First-principles data

ReW5Ta in Fmm2, No. 42; r²SCAN+rVV10; density of states within about 0.2 eV of the Fermi level 0.547 states/eV per atom